Calculated properties

According to r²SCAN ΔSCF on HSE06 geometries, an O atom (bonded to 2 Si at 1.63 to 1.67 Å with an angle of 141°; 3.4 Å from the defect's centre; 1.0 Å into the amorphous SiO2 from the Si0.75Ge0.25/SiO2 interface at the channel's upper face) at a Si dangling bond (backed by two Si and one Ge) (charge 0; spin moment 1 μB; 0.5 Å into the Si0.75Ge0.25 from the Si0.75Ge0.25/SiO2 interface at the channel's upper face) in a stack of HfO2/SiO2 on strained Si0.75Ge0.25(001) lattice-matched in plane to Si (remark: atoms' shifts narrowly missed their lab check; one small model of the interface; the alloy is an ordered stand-in; the mean of any spin-split line) has an O 1s XPS chemical shift from the mean line inside the amorphous SiO2 on the top face of the channel in the defect-free stack of -0.73 eV.
At the r²SCAN ΔSCF on r²SCAN+rVV10 geometries level, an O atom (in C3H9O3Si; bonded to H and O; accepting an H bond from O, donating an H bond to O) of the adsorbed product of the step O-SiMe3* + O3 → O-SiMe2(CH2-OOOH)* (earlier: SiMe3(NMe2) binds at O-H and loses NMe2 as HNMe2) on α-cristobalite SiO2(101) with 4.9 single silanols per nm² (coverage 0.61 per nm²) (remark: not checked against measurements; the product may have lower forms; less sure, as electrons probably drifted into a level that the hole pulls down) shows an O 1s core-level shift with respect to O bound to another O in gaseous O3 of -2.00 eV and a final-state relaxation contribution to the O 1s chemical shift referenced to O bonded to O in the free O3 molecule of -1.34 eV.